DFT results

At the GGA-PBE level, B2 MgHg shows a magnetization M of 0.00 μB per atom.